{"compound": "Ti3ReNi2", "space_group": "P4/mmm", "method": "DFT (PBEsol)", "volume per atom [Å^3/atom]": 13.7}
{"compound": "Ba4Po3S", "space_group": "Pm-3m", "method": "DFT (PBEsol)", "harmonic average of the effective mass of holes over crystal directions [mₑ]": 0.305, "polycrystalline shear modulus in the Voigt-Reuss-Hill approximation [GPa]": 17.67, "VRH Young's modulus [GPa]": 44.64, "elastic modulus C11 [GPa]": 76.38, "elastic modulus C12 [GPa]": 8.89}
{"compound": "Pb3ZnSTeSe2", "space_group": "Amm2", "method": "DFT (PBEsol)", "remark": "doubtful: it relaxed to a cell whose proportions differ from the given one's by over 8%", "enthalpy of formation [eV per atom]": -0.41}
{"compound": "Sr4Te2Br3Cl", "space_group": "Cm", "method": "DD-RSH-CAM", "calculated bandgap [eV]": 4.62}
{"compound": "RhCo4", "space_group": "I4/m", "method": "HSE06 hybrid DFT", "calculated bandgap [eV]": 0.00}
{"compound": "Rb4OSe", "space_group": "P4/mmm", "method": "DFT-LDA", "remark": "doubtful", "mean clamped-ion dielectric constant": 3.675, "n_avg (long-wavelength limit, mean over directions)": 1.917}
{"compound": "BaLiCuSi", "space_group": "R3m", "system": "in the unit cell of BaPdCuSi", "method": "DFT (PBEsol)", "resistivity ρ at 300 K [μΩ cm]": 38.6}
{"compound": "SnGe", "space_group": "F-43m", "system": "+3% biaxial strain in the (001) plane", "method": "HSE06 hybrid DFT", "remark": "doubtful", "calculated E_g^dir [eV]": 0.383}
{"compound": "AlY2Sc", "space_group": "P4/mmm", "method": "DFT (PBEsol)", "elastic modulus C13 [GPa]": 51.39, "elastic modulus C33 [GPa]": 63.52, "elastic modulus C44 [GPa]": 51.23, "Drude ħω_p (rms average over x, y and z) [eV]": 2.960, "unscreened plasma energy in the basal plane [eV]": 2.998, "ħω_p,c [eV]": 2.884}
{"compound": "MnPd2In", "space_group": "Fm-3m", "system": "(001) in-plane biaxial strain of +1.5%, no out-of-plane cell relaxation", "method": "r2SCAN meta-GGA", "remark": "without LO-TO splitting", "highest optical phonon frequency at Γ [cm⁻¹]": 172}
{"compound": "VPtAl2", "space_group": "P4/mmm", "method": "DFT (PBEsol)", "lowest optical-branch frequency at the BZ center (negative for an imaginary mode) [cm⁻¹]": 124.2, "phonon resistivity ρ_ph perpendicular to c at room temperature [μΩ cm]": 15.53, "ρ_ph(300 K) along c [μΩ cm]": 16.93, "electron-phonon mass enhancement parameter λ": 0.244, "electron mean free path at room temperature [nm]": 7.815}
{"compound": "BeZn3Se4", "space_group": "Pm", "method": "DFT (PBEsol)", "static k value": 9.5}